Computed values

| formula | space group | lab value | theory | remark | speed of sound (longitudinal, polycrystalline) [km/s] | S-wave velocity of the polycrystalline material [km/s] | Debye temperature ΘD from the average sound velocity [K] |
|---|---|---|---|---|---|---|---|
| NaCl-type BaO | - | longitudinal speed of sound = 4.523 km/s (rock salt, 298 K, adiabatic, Hill average of single-crystal constants, ultrasonic pulse), transverse speed of sound = 2.473 km/s (rock salt, 280 K, adiabatic, Hill average of single-crystal constants, ultrasonic pulse), Debye temperature = 320 K | PET-OMat-S (machine-learned potential) | - | 4.513 | 2.542 | 300.1 |
| CrS | No. 194 | - | r²SCAN | not the ground state | 5.328 | 2.460 | 322.7 |
| KNaRbSb | No. 187 | - | PBEsol | - | 3.017 | 1.766 | 172.6 |
| Rb2PdH6 | Fm-3m | - | PET-MAD-S 1.6 (machine-learned potential) | - | 2.406 | 0.950 | 124.8 |